First-principles data

α-quartz SiO2 [P3221], Tc on Si's site, charge +2, spin 1/2, about C2 symmetry, nucleus: Tc with 4 O at 1.74 to 1.75 Å, part of the defect and with the most spin | DD-PBE0 on HSE06 geometries (remark: not checked against measurements; the sign means little, as η is near 1) | quadrupole coupling eQVzz/h of ⁹⁹Tc 15.3 MHz